Formula, Case, Functional, Remark, Result
gas-phase oxidative addition Rh(C2H4)(acac) + CH3CH2I → Rh(C2H4)(C2H5)(acac)I, acac: acetylacetonate, PBE0-D3(BJ)//ωB97X-D3(BJ), the same calculation in ωB97M-V missed its lab check on activation energies; backside and radical paths weren't searched, activation enthalpy at 298 K relative to the separated reactants on the singlet surface -33.5 kJ mol⁻¹
gas-phase reaction BiH2(NEt2) → BiH2(NHEt) + C2H4, -, PBE0-D3(BJ), not checked against measurements, one-step enthalpy of the transition state relative to the reactants at 298 K 229.0 kJ mol⁻¹; one-step entropy change on activation at 298 K and 1 bar 0 J/(mol K)
the gas-phase reaction HfI4 + Si(OOH)(OSiH3)3 → Hf(OOSi(OSiH3)3)I3 + HI, second reactant: a molecular model of a hydroperoxide; surface modeled: silica, PW6B95-D3(BJ)//ωB97X-D3(BJ), "not checked against measurements; another of the model's groups binds in the highest saddle, which may lie too low", activation enthalpy at 298 K relative to the separated reactants on the singlet surface -33.1 kJ mol⁻¹
gas-phase reaction SiMe3(NHtBu) → SiMe3(NH2) + Me2C=CH2, -, CCSD(T)//PBE0-D3(BJ), not checked against measurements, one-step enthalpy of the transition state relative to the reactants at 298 K 296.6 kJ mol⁻¹
gas-phase reaction HfCp2Me2 + HF → HfCp2MeF + CH4, -, ωB97M-V//PBE0-D3(BJ), not checked against measurements; the reactants first form a complex; the barrier from the reactants' complex may be much higher, "enthalpy of activation at 298 K (one step, relative to separated reactants) -0.4 kJ mol⁻¹; Gibbs free energy of activation at 298 K and 1 bar (one step, relative to separated reactants) 45 kJ mol⁻¹; Gibbs free energy of activation at 500 K and 1 bar (one step, relative to separated reactants) 76 kJ mol⁻¹; Gibbs free energy of activation at 700 K and 1 bar (one step, relative to separated reactants) 107 kJ mol⁻¹"
gas-phase reaction NiF2 + H2 → NiHF + HF, -, ωB97M(2)//PBE0-D3(BJ), not checked against measurements; the saddle lies below the separated products; oxidative addition wasn't searched, "enthalpy of activation at 298 K (one step, relative to separated reactants) 81.1 kJ mol⁻¹"
gas-phase reaction In(acac)3 + HF → InF(acac)2 + Hacac, acac: acetylacetonato, ωB97M-V//PBE0-D3(BJ), not checked against measurements; the saddle lies below the separated products; the barrier from the reactants' complex may be much higher, "enthalpy of activation at 298 K (one step, relative to separated reactants) 7.5 kJ mol⁻¹; Gibbs free energy of activation at 298 K and 1 bar (one step, relative to separated reactants) 52 kJ mol⁻¹; Gibbs free energy of activation at 500 K and 1 bar (one step, relative to separated reactants) 84 kJ mol⁻¹; Gibbs free energy of activation at 700 K and 1 bar (one step, relative to separated reactants) 116 kJ mol⁻¹"
abstraction reaction SnCl2 + H → SnCl + HCl in the gas phase, -, ωB97M-V//ωB97X-D3(BJ), this method missed its lab check on activation energies, doublet TS enthalpy relative to isolated reactants (T = 298 K) -9.3 kJ mol⁻¹
formation of Ru(NH2)(OH)F4 from RuOF4 and NH3 via gas-phase addition, -, PW6B95-D3(BJ)//ωB97X-D3(BJ), not checked against measurements; spin-contaminated, "ΔH‡ (298 K, triplet path, vs. separated reactants) 91.9 kJ mol⁻¹"
gas-phase reaction SiH3Cl + H2O → SiH3(OH) + HCl, -, PBE0-D3(BJ), not checked against measurements; the barrier from the reactants' complex may be much higher, "enthalpy of activation at 298 K (one step, relative to separated reactants) 76.6 kJ mol⁻¹; single-step activation entropy from isolated reactants at T = 298 K, p = 1 bar -138 J/(mol K)"
the gas-phase reaction BMe3 + NH3 → BMe2(NH2) + CH4, -, ωB97M(2)//PBE0-D3(BJ), not checked against measurements; the barrier from the reactants' complex may be much higher, "enthalpy of activation at 298 K (one step, relative to separated reactants) 97.0 kJ mol⁻¹"
gas-phase reaction SiMe2(OMe)2 + H2O → SiMe(OH)(OMe)2 + CH4, -, ωB97M-V//PBE0-D3(BJ), not checked against measurements; the barrier from the reactants' complex may be much higher, "enthalpy of activation at 298 K (one step, relative to separated reactants) 170.9 kJ mol⁻¹; Gibbs free energy of activation at 298 K and 1 bar (one step, relative to separated reactants) 222 kJ mol⁻¹; Gibbs free energy of activation at 500 K and 1 bar (one step, relative to separated reactants) 256 kJ mol⁻¹; Gibbs free energy of activation at 700 K and 1 bar (one step, relative to separated reactants) 288 kJ mol⁻¹"
gas-phase reaction Hf(CH3)2Cp2 + Si(NH2)4 → Hf(NHSi(NH2)3)(CH3)2Cp + CpH, second reactant: a molecular model of an amino group; surface modeled: silicon nitride, r²SCAN-D4//ωB97X-D3(BJ), "not checked against measurements; another of the model's groups binds in the highest saddle, which may lie too low", activation enthalpy at 298 K relative to the separated reactants on the singlet surface 75.9 kJ mol⁻¹
gas-phase reaction La(NEt2)3 → LaH(NEt2)2 + EtN=CHMe, -, CCSD(T)//PBE0-D3(BJ), not checked against measurements; the saddle lies below the separated products, one-step enthalpy of the transition state relative to the reactants at 298 K 90.4 kJ mol⁻¹
gas-phase reaction Zr(OMe)4 + HF → ZrF(OMe)3 + MeOH, -, ωB97M(2)//PBE0-D3(BJ), not checked against measurements; the reactants first form a complex; the barrier from the reactants' complex may be much higher, "enthalpy of activation at 298 K (one step, relative to separated reactants) -40.4 kJ mol⁻¹"
gas-phase reaction Li(NEtMe) → LiH + MeN=CHMe, -, PBE0-D3(BJ), not checked against measurements; the saddle lies below the separated products, one-step enthalpy of the transition state relative to the reactants at 298 K 84.6 kJ mol⁻¹; one-step entropy change on activation at 298 K and 1 bar 5 J/(mol K)
gas-phase reaction SiCl3(NEt2) → SiHCl3 + EtN=CHMe, -, CCSD(T)//PBE0-D3(BJ), not checked against measurements, one-step enthalpy of the transition state relative to the reactants at 298 K 292.8 kJ mol⁻¹
gas-phase reaction MoCl5 + Si(OCH3)(OSiH3)3 → Mo(CH3O)Cl4 + SiCl(OSiH3)3, second reactant: a molecular model of a methoxy group; surface modeled: silica, ωB97M-V//ωB97X-D3(BJ), not checked against measurements, doublet TS enthalpy relative to isolated reactants (T = 298 K) 24.0 kJ mol⁻¹
vapor-phase oxidative addition (OA) step Rh(CH2CHCH2)(CO)2 + SiH2Cl2 → RhH(CH2CHCH2)(SiHCl2)(CO)2, -, PW6B95-D3(BJ)//ωB97X-D3(BJ), "the same calculation in ωB97M-V missed its lab check on activation energies; part of the path wasn't followed, so the barrier may be higher; a lower saddle may exist", activation enthalpy at 298 K relative to the separated reactants on the singlet surface 8.3 kJ mol⁻¹